{"formula": "Ru(0001) (clean surface)", "case": "H2 adsorbed on a full inhibitor layer of CF3COOH (bound by CF3COOH → C2O2F3* + ½ H2; 6.3 per nm²), 1.57 nm² periodic slab, gas held at 10 Pa", "xc": "transition-state theory on rev-vdW-DF2//r2SCAN+rVV10", "remark": "r2SCAN+rVV10 missed its lab check on layers' densities and losses", "log10 of the equilibrium fractional coverage by the intact molecule at 250 °C, ignoring reactions": -6.5}
{"formula": "clean TiN (100) facet", "case": "bis(ethylcyclopentadienyl)ruthenium adsorbed on a full inhibitor layer of diethyl sulfide (bound by Et2S → C2H5S* + C2H5*; 2.2 per nm²), 1.78 nm² supercell", "xc": "optB88-vdW//r2SCAN+rVV10", "remark": "not checked against measurements", "non-dissociative adsorption energy (negative if bound) [eV]": -1.08}